| Formula | Theory | Remark | Result |
|---|---|---|---|
| H interstitial in an amorphous In-Sn mixed oxide (In:Sn = 1:1 by moles of metal) | HSE06 (relaxed in HSE06) | a learned potential made the glass; not checked against measurements; leaves out levels buried in the valence band; some of its traps are shallow in r2SCAN, and may ionise in a larger cell | standard deviation over sites of the filled Kohn-Sham defect level (charge -1, as a hydroxyl beside two trapped electrons) 0.25 eV |
| O vacancy capturing one H in amorphous In-Ti-O (In:Ti = 5:1) | DD-PBE0 | a learned potential made the glass; not checked against measurements; leaves out levels buried in the valence band; some of its traps are shallow in r2SCAN, and may ionise in a larger cell | standard deviation over sites of the filled Kohn-Sham defect level (charge -1) 0.23 eV |